Compound, Symmetry, System, Method, Remark, Result, lab value
GaS, R-3m, +1% (10-10) biaxial strain, HSE06+D3, -, effective mass of electrons 0.53 m0, -
Cs4Pb2Cl4IBr3, Amm2, -, vdW-DF-C09, -, effective mass of electrons 0.33 m0, -
InAl4As4Sb, R3m, -0.5% biaxial strain in the (0001) plane, HSE06, -, calculated lowest direct bandgap 1.330 eV; direction-averaged hole mass mh (harmonic mean) 0.266 m0; strain energy 0.606 meV per atom; average in-plane stress (tensile positive) -0.751 GPa, -
C14H4Se12, P-1, -, HSE06+D3(BJ), -, calculated band gap 1.7 eV, -
LuLa3O, Pm-3m, -, LDA (VWN), -, calculated band gap 0.0 eV, -
YPt3Ge, P4mm, -, r²SCAN+rVV10, -, electronic density of states near the Fermi level (within about 0.2 eV) 0.396 states/eV per atom, -
MnGaSn, I4/mmm, ferromagnetic, PBEsol, -, a-axis lattice constant 4.075 Å; unit cell dimension c 12.23 Å; density 7.961 g/cc; mean nearest-neighbour distance 2.619 Å, -
CBr4, I-42m, under an applied pressure of 3 GPa, SCAN+rVV10, -, effective mass of electrons 0.89 m0, -
Ba2SrPbTe4, P2/m, -, LDA, -, V/N 37 A^3/atom, -
Ir2NiSn, P4/mmm, -, AM05, -, V/N 14 A^3/atom, -
ZnTaNi2, P4/mmm, -, LDA (VWN), doubtful, average Fermi velocity 4.111 10⁵ m/s, -
ZrMoNi2Si4, P4mm, -, HSE12, -, electronic density of states near the Fermi level (within about 0.2 eV) 0.289 states/eV per atom, -
CoAu2In2, P3m1, -, PBEsol, without LO-TO splitting, maximum zone-center phonon frequency (no LO-TO splitting) 195 1/cm, -
Ag2AlGaSSe3, P1, -, r²SCAN, -, a-axis lattice constant 5.880 Å; b-axis lattice constant 5.995 Å; unit cell dimension c 6.820 Å; density 5.081 g/cc; mean nearest-neighbour distance 2.386 Å, -
UCdO4, R-3m, -, r²SCAN, -, static dielectric constant ε0 22, -
Nb5B6, Cmmm, +0.5% uniaxial strain along [010], mBEEF, -, electronic density of states near the Fermi level (within about 0.4 eV) 0.280 states/eV per atom, -
FeWO4Cl, Pmmn, spin-parallel state, r²SCAN+rVV10, -, net magnetization 0.7 μB/atom, -
SrGa2, P6/mmm, [1-100] axis strained uniaxially by +3%, PBEsol, doubtful, strain energy 7.616 meV per atom, -
Ca6HfS8, Fm-3m, [111] axis strained uniaxially by -3%, SOGGA11-X, -, calculated lowest direct bandgap 4.943 eV, -
ZnIn2GeN4, I-42m, -, vdW-DF2, -, calculated band gap 0.0 eV, -
Pt6NiBi, P4/mmm, -, PBEsol+SOC, -, calculated band gap 0.0 eV, -
ZrTeSe4, C2/m, -, HSE06+D3, -, effective mass of electrons 0.17 m0, -
Ni2PdCuIn2, P3m1, -, MACE-MPA-0 (machine-learned potential), -, V/N 15 A^3/atom, -
In3NAs2, P3m1, under an applied pressure of 1 GPa, PBEsol, -, electronic density of states near the Fermi level (within about 0.4 eV) 0.133 states/eV per atom, -
AuCu5, Pmmn, [001] axis strained uniaxially by -1.5%, r²SCAN, -, V/N 12 A^3/atom, -
antifluorite Mg2Ge, Fm-3m, -, HSE06, -, calculated lowest direct bandgap 1.797 eV, smallest direct gap 1.64 eV
NiPtCuAl3, Pmm2, -, r²SCAN, -, a-axis lattice constant 4.206 Å; b-axis lattice constant 4.212 Å; unit cell dimension c 5.400 Å; density 6.913 g/cc; mean nearest-neighbour distance 2.464 Å; minimum distance from Al to its nearest neighbors 2.476 Å, -
InAlO3, R3c, -, r²SCAN, -, "lowest zone-centre optic mode frequency (negative when imaginary) 150.9 1/cm; relative permittivity εr (electronic contribution, averaged over directions) 3.845; static refractive index n(0) averaged over directions 1.961", -
Nb2TaVPb4Sb4, I4mm, -, PBEsol, -, formation energy per atom 0.2 eV/atom, -
Ca4Ir2RhPtN4, Fmmm, -, PBEsol, -, V/N 16 A^3/atom, -
TaTiRu3Co3, P-4m2, -, SevenNet-0 (machine-learned potential), -, V/N 13 A^3/atom, -
Cu2Al5, R-3m, -1.6% (0001) biaxial strain, r²SCAN, -, strain perpendicular to the (0001) plane 0.935 %, -